Calculated properties

Q: What does r²SCAN+rVV10 give for Ba₂YInTe₅ [#36]?
A: The electron effective mass me* along the a direction is 0.15 m_e, the electron effective mass along [001] is 0.27 m_e and the electron effective mass along the b axis is 1.2 m_e.

Task: estimate the r2SCAN result for SrCa₄(PO₄)₃F [#173].
Answer: effective mass of electrons in the (001) plane 0.53 m_e and electron effective mass along [001] 0.52 m_e

Q: What does r²SCAN+rVV10 give for RbYMnTe3 [Cmcm]?
A: The electron effective mass along [001] is 1.4 m_e, the electron effective mass me* along the a direction is 1.4 m_e and the electron effective mass along the b axis is 9.6 m_e.

Task: estimate the r²SCAN+U+rVV10 result for TlNiRhCl₆ [#149].
Answer: effective mass of electrons in the (001) plane 3.1 m_e and electron effective mass along [001] 1.6 m_e

Q: What does r2SCAN give for Ga₂GeO₄ [#40]?
A: The electron effective mass me* along the a direction is 1.1 m_e, the electron effective mass along [001] is 1.5 m_e and the electron effective mass along the b axis is 1.6 m_e.

Task: estimate the r²SCAN+rVV10 result for CsKNbSeS₂ [#2].
Answer: effective mass of electrons at an angle of 7° to [11̄1̄] 0.94 m_e, electron mass 5° off the a-axis 2.6 m_e and effective mass of electrons at an angle of 12° to [011̄] 4.0 m_e

Task: estimate the r2SCAN result for Ba₂CaWN₄ [#59].
Answer: electron effective mass me* along the a direction 0.61 m_e, electron effective mass along the b axis 0.68 m_e and electron effective mass along [001] 1.7 m_e

Q: What does r2SCAN give for Na2GaBSe4 [I-4]?
A: The effective mass of electrons in the (001) plane is 0.27 m_e and the electron effective mass along [001] is 0.29 m_e.

Q: What does r²SCAN+rVV10 give for C₁₀H₁₄O [#36]?
A: The electron effective mass me* along the a direction is 2.8 m_e, the electron effective mass along [001] is 3.9 m_e and the electron effective mass along the b axis is 5.5 m_e.

Task: estimate the r2SCAN result for LiTaN2 [C2/c].
Answer: electron mass 8° off the a-axis 0.27 m_e, electron effective mass along the b axis 0.66 m_e and effective mass of electrons at an angle of 8° to the normal of the ab plane 1.5 m_e

Q: What does r2SCAN give for LiInP₂O₇ [#4]?
A: The electron effective mass along the b axis is 0.52 m_e, the effective mass of electrons at an angle of 4° to [101̄] is 0.55 m_e and the electron effective mass at 24° from the normal to the bc plane is 0.60 m_e.

Task: estimate the r2SCAN result for K₂SrNb₆Cl₁₈ [#148].
Answer: effective mass of electrons in the (001) plane 24 m_e and electron effective mass along [001] 20 m_e